Relaxed structures from a DFT study of the aqueous cleavage of the Si-Si bond of SiHF2-SiH3 (a cluster model of silicon) by HF with H3O⁺; 3 further explicit waters, its parts already together

They can include metastable forms and fragments. Learned potentials proposed many of the starting structures.

The reactants' complex (3 F, 14 H, 4 O and 2 Si atoms, charge +1, singlet), relaxed in B3LYP-D4 in a continuum of water:
23
pbc="F F F"
F -0.947 -0.538 -1.616
Si -0.155 0.685 -2.354
F -0.94 0.713 -3.792
Si -0.563 2.754 -1.337
F 1.11 0.638 -0.18
O 2.241 -1.459 -0.008
O 0.925 -2.298 2.104
O -0.33 0.029 1.778
O -2.615 -0.391 0.737
H 1.193 0.227 -2.721
H -1.499 3.552 -2.172
H -1.169 2.543 -0.001
H 0.715 3.497 -1.207
H 0.236 0.368 0.997
H 3.194 -1.351 0.162
H 1.823 -1.874 0.815
H 1.781 -0.479 -0.122
H 1.426 -2.432 2.927
H 0.4 -3.106 1.979
H 0.059 -0.866 2.011
H -1.283 -0.128 1.404
H -3.216 0.369 0.805
H -2.386 -0.453 -0.208

The products' complex (3 F, 14 H, 4 O and 2 Si atoms, charge +1, singlet), relaxed in B3LYP-D4 in a continuum of water:
23
pbc="F F F"
F 2.719 -2.259 2.484
Si 2.169 -1.036 1.494
F 3.398 -1.205 0.445
Si -2.294 -1.545 0.219
F 0.84 -1.855 1.039
O 1.61 0.405 0.352
O -0.484 2.022 0.928
O -0.995 1.836 -1.574
O 0.742 0.057 -2.185
H 2.119 -0.037 2.563
H -3.723 -1.401 -0.161
H -1.955 -0.501 1.214
H -2.083 -2.889 0.809
H -0.867 1.945 -0.558
H 1.395 0.214 -0.6
H -1.457 -1.388 -0.993
H 0.878 0.99 0.683
H -1.16 1.649 1.52
H -0.302 2.919 1.255
H -0.34 1.107 -1.891
H -1.905 1.53 -1.743
H 1.325 0.265 -2.935
H 0.372 -0.825 -2.365

An intermediate (3 F, 14 H, 4 O and 2 Si atoms, charge +1, singlet), relaxed in B3LYP-D4 in a continuum of water:
23
pbc="F F F"
F 0.754 2.527 -0.069
Si 1.38 1.086 -0.886
F 2.031 -0.423 -1.619
Si -0.68 0.635 -1.929
F 1.704 0.435 0.608
O 0.302 -1.795 1.364
O 1.185 -2.69 -0.834
O -0.988 2.191 1.8
O -1.877 -0.097 1.658
H 2.496 1.855 -1.465
H -1.113 -0.759 -1.641
H -0.509 0.753 -3.404
H -1.769 1.558 -1.513
H 0.933 -1.05 1.438
H -1.163 -0.766 1.521
H 0.768 -2.424 0.085
H 0.451 -2.356 2.144
H 1.551 -1.829 -1.228
H 0.469 -3.006 -1.418
H -0.32 2.368 1.07
H -1.719 2.826 1.691
H -2.502 -0.212 0.923
H -1.384 1.174 1.703
